Calculated properties

* La2Ru2Al (C2/c): r2SCAN meta-GGA bulk elastic modulus 84 GPa
* Sc5Mg2Ir2In (P4/mbm): r2SCAN meta-GGA L* value 75, a* (CIELAB colour) 0.00, b* coordinate in CIELAB colour space 3, C* value in CIELAB color space 3
* Ag6Al5 (P-1): r2SCAN meta-GGA L* value 89, a* (CIELAB colour) -1, b* coordinate in CIELAB colour space 4, C* value in CIELAB color space 4
* Zr4PS5 (C2/m): r2SCAN meta-GGA ρλ along the worst axis 72.7 ×10⁻¹⁶ Ω m²
* Sr2Ca6IrPt (Fm-3m): r2SCAN meta-GGA reflectance dip wavelength 530 nm, dip reflectivity R_dip 46 %
* Co6NiPt (C2/m): r2SCAN meta-GGA total magnetic moment per atom 1.55 μ_B/atom
* KCoTiS3 (P2_1/m): r2SCAN meta-GGA total magnetic moment per atom 0.00 μ_B/atom
* Rb2PbCe2S6 (C2/m): r2SCAN+rVV10 me*[100] 37 m_0, effective electron mass in the b direction 40 m_0